## MoS6TaW [No. 8], 2D sheet, 2L
r²SCAN+D3(BJ) results
work function: 5.92 eV

## SnP [I4mm], (110) surface, 5.4 Å film
PBEsol+D3 results
remark: doubtful: it includes the strain energy of another functional's geometry
surface energy: 0.73 J/m²

## Al2NiRu(110) slab [No. 123], film 6.3 angstroms in thickness
r2SCAN results
density of states within about 0.2 eV of the Fermi level: 0.446 states/eV per atom

## rock-salt OZn(110) slab, film 9.1 angstroms in thickness
PBEsol results
surface energy: 1.63 J/m²